zinc-blende AlAs (space group F-43m), Er on Al's site; r²SCAN with HSE06 band edges (remark: a further charge may be stable); only stable charge 0.00 e
alpha-germanium telluride, Ge-site Mn; HSE06 hybrid DFT (remark: this method missed its lab check); only stable charge 0.00 e
cubic indium arsenide (space group F-43m, cubic), In-site Al; HSE06 hybrid DFT (remark: this method missed its lab check); only stable charge 0.00 e
zinc-blende gallium antimonide, Ga-site B; DD-RSH-CAM; only stable charge 0.00 e